Q: What does rev-vdW-DF2 give for the reaction P(CH3)3* → P(CH3)2* + CH3* on Al/Cu-terminated θ-CuAl2(101)?
A: The stretched P-C bond length in the TS geometry (bond breaking) is 2.46 Å, the modulus of the imaginary harmonic frequency of the transition structure on a rigid slab is 295 cm⁻¹, the net atomic Bader charges summed over the adsorbate in the transition state is -0.38 e and the zero-point energy contribution to the forward activation barrier is -0.08 eV.